p(2×2)-O/Ir(111) (0.25 ML, fcc hollow), surface Ir atom (bonded to 9 Ir, and to N of the adsorbate; 1.1 Å below the adsorbate-free surface's top heavy atom) beside intact adsorbed NF3, at a coverage of 0.98/nm² | r2SCAN ΔSCF on r2SCAN+rVV10 geometries (remark: its lab check passed, but had no case like this; at best metastable, as a reacted form is lower) | binding energy Eb of the iridium 4f7/2 level with respect to the Fermi energy after calibration to one experimental line 60.55 eV | Ir 4f7/2 binding energy shift relative to the substrate peak -0.26 eV | initial-state component of the Ir 4f7/2 binding energy shift with respect to the substrate line -0.38 eV | Ir 4f7/2 XPS shift due to final-state effects, measured from the substrate's own peak 0.12 eV